| formula | space group | method | result |
|---|---|---|---|
| NaFeTaSe3 | P2_1/m | r2SCAN | first-neighbor distance r(Fe–Se) 2.41 angstrom; first-neighbor distance r(Ta–Se) 2.57 angstrom; first-neighbor distance r(Na–Se) 2.96 angstrom |
| Fe3Co2Pt4 | C2/m | r2SCAN | first-neighbor distance r(Fe–Co) 2.58 angstrom; first-neighbor distance r(Fe–Pt) 2.59 angstrom |
| Ni8P2S | C2/m | r2SCAN | first-neighbor distance r(Ni–P) 2.14 angstrom; first-neighbor distance r(Ni–S) 2.25 angstrom |
| Nb4Pd | C2/m | r2SCAN | nearest-neighbour spacing d(Nb–Nb) 2.72 angstrom; nearest-neighbour spacing d(Pd–Pd) 2.76 angstrom |
| Ag6AuS4 | Cm | r2SCAN | first-neighbor distance r(Au–S) 2.34 angstrom; first-neighbor distance r(Ag–S) 2.38 angstrom |
| LaZnSnH | P4/nmm | r2SCAN | first-neighbor distance r(La–H) 2.52 angstrom; first-neighbor distance r(Zn–Sn) 2.74 angstrom |
| La4ScZn | P4/mmm | r2SCAN | first-neighbor distance r(La–Zn) 3.22 angstrom; first-neighbor distance r(La–Sc) 3.55 angstrom |
| KNa4SnSb3 | P2_1/c | r2SCAN+rVV10 | first-neighbor distance r(Sn–Sb) 2.81 angstrom; first-neighbor distance r(Na–Sb) 3.10 angstrom; first-neighbor distance r(K–Sb) 3.43 angstrom |
| C5H6AgClN2O4 | P-1 | r2SCAN+rVV10 | first-neighbor distance r(N–H) 1.02 angstrom; first-neighbor distance r(C–H) 1.08 angstrom; first-neighbor distance r(C–N) 1.35 angstrom; first-neighbor distance r(O–Cl) 1.45 angstrom; first-neighbor distance r(Ag–N) 2.13 angstrom |
| La2Y3Ni2 | C2/m | r2SCAN | first-neighbor distance r(Y–Ni) 2.76 angstrom; first-neighbor distance r(La–Ni) 2.85 angstrom |
| HfZr2Al | P4/mmm | r2SCAN | first-neighbor distance r(Hf–Zr) 3.08 angstrom; first-neighbor distance r(Zr–Al) 3.08 angstrom |
| CrMnB | C2/c | r2SCAN | nearest-neighbour spacing d(B–B) 1.89 angstrom; first-neighbor distance r(Cr–B) 2.18 angstrom; first-neighbor distance r(Mn–B) 2.18 angstrom |